Calculated properties

zircon (ZrSiO₄), H at an interstitial site complexed with substitutional P on the Si site (Hᵢ–P(Si)), charge -1, spin 1/2, about C1 symmetry, nucleus: O with 1 Si at 1.61 Å and 2 Zr at 2.19 to 2.20 Å, 2.2 Å from the atom with the most spin | HSE06 hybrid DFT (remark: this charge is never the stable one; the sign means little, as η is near 1) | ¹⁷O nuclear quadrupole coupling e²Qq/h -2.84 MHz | quadrupole asymmetry parameter 0.91
tetragonal germania, substitutional Cu on the Ge site (CuGe), net spin moment: 2 μB for charge -1, 1 μB for charge -2 | HISS (remark: from an extrapolated curve; such barriers missed their lab check, and real ones can be far lower) | classical electron capture barrier at charge -1 from the configuration coordinate diagram 0.47 eV
diamond cubic Si (space group Fd-3m), Be on Si's site, charge -1, spin 1/2, about Cs symmetry, nucleus: Si with 1 Be at 2.21 Å and 3 Si at 2.35 to 2.38 Å, 3.64 Å from the atom with the most spin, mean of 2 alike | DD-PBE0 on HSE06 geometries (remark: probably depends on the cell's size) | Voronoi atomic spin population ρ 0.026 electrons
shorted Pt(111)/w-Al₀.₆₇Sc₀.₃₃N(0001)/W(110) stack, listed bottom/film/top, 8 cation planes thick, ordered alloy with zigzag chains of the rarer cation, fcc Pt and bcc W strained to fit the film, abrupt single-domain model, polarized away from the top interface | PBEsol on r2SCAN+rVV10 geometries (remark: the same calculation in HSE06 missed its lab check; an electrode reconstructed) | electron barrier Φe at the interface with negative bound polarization charge 0.79 eV | n-type SBH (polarization into the interface) 1.90 eV | EF − EV at the interface that the polarisation points away from 2.13 eV | hole Schottky barrier height with polarization pointing toward the interface 1.02 eV
amorphous Cu₅₀Ta₅₀ with one added P atom, largest interstitial voids as initial sites, relaxed, arithmetic mean over sites | RPBE on r2SCAN geometries (remark: not checked against measurements; a learned potential made the glass) | E_sol (ref. bulk P) -1.04 eV
indium zinc oxide (amorphous, 2 In per 1 Zn), O atom (bonded to 4 In; 3.33 Å from the defect) at interstitial H (charge +1; as a hydroxyl; nearest metals Zn at 2.4 Å, In at 2.6 Å, In at 2.8 Å, In at 2.9 Å and In at 3.0 Å) | r2SCAN meta-GGA (remark: such values missed their lab check; a learned potential made the glass; the structure isn't a minimum in HSE06) | electric quadrupole coupling constant C_Q of the O-17 nucleus 2.82 MHz | η (EFG) 0.50
trimethylsilylated α-cristobalite SiO₂(101) (2.4 OSiMe3/nm², 2.4 OH/nm²), O atom (in a molecule with no bond to the surface; bonded to H and C; accepting an H bond from O, donating an H bond to O) of intact adsorbed BuOH, adsorbate coverage of 0.61 per nm² | r2SCAN ΔSCF on r2SCAN+rVV10 geometries (remark: its lab check passed, but had no case like this; one of several forms of this termination) | O 1s BE (vs. E_vac of the adsorbate-free surface, one-point calibration to experiment) 537.46 eV | O 1s CLS relative to the substrate component 0.20 eV | initial-state O 1s chemical shift referenced to the substrate signal 0.05 eV | screening component of the substrate-referenced oxygen 1s binding-energy shift 0.15 eV
(110) surface of ZnF₂, ligand transfer F* + NbCl5 → Cl* + NbFCl4, which hands Cl to a top Zn atom (originally bonded to 5 F), surface area of 1.65 nm² per cell | transition-state theory on HSE06-D3(BJ)//r2SCAN+rVV10 (remark: r2SCAN+rVV10 missed its lab check on barriers; a higher saddle may lie on the way; a lower path may exist; the products lie above the transition state; the saddle may be that of another motion) | log10 of the unimolecular rate constant in s⁻¹ at 150 °C, adsorbed state to transition state 5.0 | log10 of the unimolecular rate constant in s⁻¹ at 250 °C, adsorbed state to transition state 6.5 | log10 of the unimolecular rate constant in s⁻¹ at 350 °C, adsorbed state to transition state 7.5
4H-silicon carbide, substitutional Ge on the Si site complexed with substitutional B on the C site (GeSi–BC), 4H polytype, charge 0, spin 1/2, on the hexagonal site of Si and the quasi-cubic site of C, about C1 symmetry, nucleus: C with 4 Si at 1.89 to 1.90 Å, 3.04 Å from the atom with the most spin | r2SCAN on HSE06 geometries | Voronoi atomic spin population ρ 0.102 electrons
gallium zinc oxide (amorphous, 5 Ga per 1 Zn), Ga atom (bonded to 4 O; 3.71 Å from the defect) at an O vacancy holding one H (charge -1; as H on metal; the missing O was bonded to 3 Ga; nearest metals Ga at 1.5 Å, Ga at 1.5 Å, Ga at 1.8 Å, Ga at 3.3 Å and Ga at 3.5 Å) | r2SCAN meta-GGA (remark: such values missed their lab check; a learned potential made the glass; metals trap two of the electrons) | NQCC C_Q for Ga-71 16.8 MHz | η (EFG) 0.24
reaction HCl* → Cl* + H* on Si-terminated TaSi₂(101̄2) precovered with 5.9 Si per nm², in-plane cell area 1.53 nm² | optB88-vdW//rev-vdW-DF2 (remark: not checked against measurements; the search may have missed a lower arrangement of the layer) | ΔE_rxn (species adsorbed separately) -1.19 eV
monoclinic hafnia, substitutional Pd on the Hf site (PdHf), charge +2, spin 1, about C1 symmetry, nucleus: Hf with 7 O at 2.02 to 2.28 Å, 4.11 Å from the atom with the most spin | DD-PBE0 on HSE06 geometries | Voronoi atomic spin population ρ -0.011 electrons